Simulation summary

Crystal & Case & Functional & Remark & Result \\
\hline
free-standing (010) slab of polar orthorhombic (Pca21) Hf$_{0.5}$Zr$_{0.5}$O$_2$ with 6 cation layers & polar axis c, Hf and Zr in alternate planes, 2×1 cell, bare, doped with 1 Si for Hf per 53 Å² cell, dopants in the second cation layer & r2SCAN on r2SCAN+rVV10 geometries & not checked against measurements & Si solution energy E$_{sol}$ (α-cristobalite as source, monoclinic HfO$_2$ as by-product) -0.028 eV per Si; doping-induced change in the vacuum level difference (dopant-side surface minus opposite surface) 0.13 eV \\
free-standing ZrO$_2$ slab (parent phase: tetragonal P42/nmc, orientation: (101), cation layers: 6) & indexed on a 3.6 × 3.6 × 5.2 Å cell, 1×2 cell, bare, doped with 1 Si for Zr per 91 Å² cell, dopants in the middle layers & PBEsol on r2SCAN+rVV10 geometries & not checked against measurements & Si solution energy E$_{sol}$ (α-cristobalite as source, monoclinic ZrO$_2$ as by-product) 0.788 eV per Si; absolute change on doping in the vacuum-level difference between the two faces 0.01 eV \\